At the r2SCAN, initial state alone level, permingeatite (Cu3SbSe4) (element: Cu) shows a site-averaged Cu 2p3/2 BE (initial-state approximation) of 931.84 eV and a maximum Cu 2p3/2 BE difference between sites (initial-state estimate) of 0.00 eV.